{"compound": "rhombohedral Cd2HgZnS4", "space_group": "R3m, no. 160", "system": "ε = +3% along [1-100], all other strain components zero", "method": "evGW0@r2SCAN", "calculated smallest valence-to-conduction band gap at the same k-point [eV]": 1.457}
{"compound": "SnPb4Se2Te3", "space_group": "R3m", "method": "HSE06", "calculated smallest valence-to-conduction band gap at the same k-point [eV]": 0.620}
{"compound": "tetragonal Sr4GeS5", "space_group": "I4, no. 79", "system": "P = 2 GPa", "method": "optB88-vdW", "calculated smallest valence-to-conduction band gap at the same k-point [eV]": 2.664}
{"compound": "trigonal RaMgSbH", "space_group": "P3m1, no. 156", "method": "DD-r2SCANH", "calculated smallest valence-to-conduction band gap at the same k-point [eV]": 3.057}
{"compound": "tetragonal scheelite BiVO4", "space_group": "I41/a", "system": "+2% uniaxial strain along [001]", "method": "evGW0@r2SCAN", "calculated smallest valence-to-conduction band gap at the same k-point [eV]": 3.880}
{"compound": "rhombohedral perovskite lanthanum gallium oxide", "system": "-1% [0001] uniaxial strain", "method": "LMBJ", "calculated smallest valence-to-conduction band gap at the same k-point [eV]": 4.535, "experiment": "unstrained LaGaO3 (orthorhombic perovskite, Pnma): band gap = 4.4 eV"}
{"compound": "tetragonal GeSi2", "space_group": "I4_1/amd, no. 141", "system": "ε = +2% along [100], all other strain components zero", "method": "sX-LDA", "calculated smallest valence-to-conduction band gap at the same k-point [eV]": 0.626}
{"compound": "trigonal In2AlN3", "space_group": "P3m1, no. 156", "system": "-3% (0001) biaxial strain", "method": "HSE06", "calculated smallest valence-to-conduction band gap at the same k-point [eV]": 1.285}